Simulation summary

Ca$_{2}$Cu in Pnma, (010)-oriented surface, 8.3 Å film | r²SCAN | workfunction 2.97 eV
3R graphite (C), nanosheet, 3 layers | r²SCAN+rVV10 | cleavage energy 0.41 J m-2
TaIn$_{3}$ in P4/mmm | PET-OMAD-S (machine-learned potential) | volume per atom 21.3 Å³/atom
Li2NbBiO6 in R3 | TPSS | calculated largest gap near E$_{F}$ 2.036 eV | calculated energy gap between occupied and unoccupied states 1.667 eV